{"formula": "monoclinic hafnium oxide", "case": "tungsten replacing hafnium (W_{Hf}), charge -1, spin 3/2, about C1 symmetry, nucleus: O with 3 Hf at 2.12 to 2.26 Å and 1 W at 2.22 Å, 2.22 Å from the atom with the most spin", "xc": "HSE06", "isotropic ¹⁷O hyperfine constant A_iso [MHz]": -2.93, "A_dip(¹⁷O) (A∥ = A_iso + 2A_dip) [MHz]": 1.52, "quadrupolar coupling constant χ of oxygen-17 [MHz]": -0.96, "EFG asymmetry (Vxx − Vyy)/Vzz": 0.63, "Voronoi spin population of the atom [electrons]": 0.077, "s contribution to the site's PAW-sphere spin magnetisation [electrons]": 0.001}
{"formula": "α-quartz silica", "case": "tin replacing silicon (Sn_{Si}), charge -1, spin 1/2, about C1 symmetry, nucleus: O with 1 Si at 1.59 Å and 1 Sn at 2.07 Å, 2.07 Å from the atom with the most spin", "xc": "PBEsol on HSE06 geometries", "remark": "a lower, rearranged state exists", "isotropic ¹⁷O hyperfine constant A_iso [MHz]": -107, "A_dip(¹⁷O) (A∥ = A_iso + 2A_dip) [MHz]": -29.9, "quadrupolar coupling constant χ of oxygen-17 [MHz]": 3.61, "Voronoi spin population of the atom [electrons]": 0.190}
{"formula": "alpha-alumina", "case": "interstitial oxygen adjacent to carbon replacing aluminum (O_{i}–C_{Al}), charge +2, spin 1/2, about C1 symmetry, nucleus: O with 4 Al at 1.84 to 2.10 Å, 2.27 Å from the atom with the most spin", "xc": "PBEsol on HSE06 geometries", "isotropic ¹⁷O hyperfine constant A_iso [MHz]": -17.6, "A_dip(¹⁷O) (A∥ = A_iso + 2A_dip) [MHz]": -17.3, "quadrupolar coupling constant χ of oxygen-17 [MHz]": 2.55, "Voronoi spin population of the atom [electrons]": 0.105}
{"formula": "IGZO (InGaZnO4)", "sg": "P2/m", "case": "lithium replacing zinc adjacent to fluorine replacing oxygen (Li_{Zn}–F_{O}), Ga and Zn ordered in rows, charge +2, spin 1, on the O site with 3 In and 1 Zn at a mean 2.12 Å, about C1 symmetry, nucleus: O with 1 Ga at 1.91 Å, 1 Li at 1.96 Å and 1 Zn at 2.03 Å, with the most spin, mean of 2 alike", "xc": "PBEsol on HSE06 geometries", "isotropic ¹⁷O hyperfine constant A_iso [MHz]": -10.2, "A_dip(¹⁷O) (A∥ = A_iso + 2A_dip) [MHz]": -36.3, "quadrupolar coupling constant χ of oxygen-17 [MHz]": -5.62, "Voronoi spin population of the atom [electrons]": 0.490}